Computed values

PBEsol ΔSCF on r2SCAN+rVV10 geometries predicts that a surface O atom (bonded to 5 Al; 2.2 Å below the adsorbate-free surface's top heavy atom; one of 2 alike) beside reacted AlMe3 (split into CH3Al (on O) and 2 × CH3 (on Al)) on clean α-Al2O3(0001) surface (adsorption density 0.73 nm⁻²) (remark: its lab check passed, but had no case like this; other products may be lower) has a BE(O 1s) relative to E_vac of the surface prior to adsorption (single-line experimental calibration) of 535.84 eV and a ΔBE(O 1s) vs. the substrate peak of 0.38 eV.
r2SCAN ΔSCF on r2SCAN+rVV10 geometries predicts that an O atom (in a molecule with no bond to the surface; bonded to C; accepting 2 H bonds from O) of intact adsorbed butanal on am-SiO2 with a surface OH concentration of 4.1 per nm² (adsorption density 0.69 nm⁻²) (remark: its lab check passed, but had no case like this; one small patch, and a learned potential made the glass; the surface is metastable, as it has a lower form; at best metastable, as a reacted form is lower) has a BE(O 1s) relative to E_vac of the surface prior to adsorption (single-line experimental calibration) of 538.66 eV, a ΔBE(O 1s) vs. the substrate peak of 0.45 eV, an initial-state component of the O 1s binding energy shift with respect to the substrate line of 0.52 eV and a final-state contribution to the O 1s core-level shift relative to the substrate peak of -0.07 eV.
HSE06 ΔSCF on r2SCAN+rVV10 geometries predicts that an O atom (bonded to H and C, and to Hf of the surface; donating an H bond to O) of intact adsorbed MeOH on am-HfO2 with a surface OH concentration of 6.7 per nm² (adsorption density 0.84 nm⁻²) (remark: its lab check passed, but had no case like this; one small patch, and a learned potential made the glass) has a BE(O 1s) relative to E_vac of the surface prior to adsorption (single-line experimental calibration) of 537.69 eV and a ΔBE(O 1s) vs. the substrate peak of 3.34 eV.
PBEsol ΔSCF on r2SCAN+rVV10 geometries predicts that an O atom (in C2H3O; bonded to C, and to Ru of the surface) of reacted MeCHO (split into C2H3O (on Ru) and H (on Ru)) on bare Ru(0001) (coverage 0.99 per nm²) (remark: other products may be lower) has a BE(O 1s) relative to the Fermi edge with single-line experimental calibration of 531.02 eV.